- HfO2 [Pca21], Y on Hf's site, charge 0, spin 1/2, about C1 symmetry, nucleus: Hf with 7 O at 2.03 to 2.25 Å, 2.25 Å from the atom with the most spin: DFT-HSE06 (remark: a lower, rearranged state exists; the defect's images may have set the spin's place; the electron may be partly the host's own; the isotropic part lacks core polarization) isotropic ¹⁷⁷Hf hyperfine coupling a -9.04 MHz, axial ¹⁷⁷Hf hyperfine coupling b (A∥ = a + 2b) 0.30 MHz
- ZrHfO₄ [Pc, No. 7], complex formed by Sc replacing Hf and N replacing O, polar orthorhombic phase, Hf and Zr in alternate (001) planes, charge +1, spin 1/2, on the O site with 2 Hf and 1 Zr at a mean 2.11 Å, about C1 symmetry, nucleus: Hf with 7 O at 2.08 to 2.29 Å, 3.1 Å from the atom with the most spin: DD-PBE0 on HSE06 geometries (remark: the isotropic part lacks core polarization) isotropic ¹⁷⁷Hf hyperfine coupling a 26.3 MHz, axial ¹⁷⁷Hf hyperfine coupling b (A∥ = a + 2b) 2.52 MHz
- zircon-type HfSiO₄, complex formed by Y replacing Hf and Y replacing Hf, charge 0, spin 1, about C2h symmetry, nucleus: Hf with 8 O at 2.10 to 2.30 Å, 4.14 Å from the atom with the most spin, mean of 2 alike: PBEsol on HSE06 geometries (remark: the isotropic part lacks core polarization) isotropic ¹⁷⁷Hf hyperfine coupling a -1.12 MHz, axial ¹⁷⁷Hf hyperfine coupling b (A∥ = a + 2b) 0.11 MHz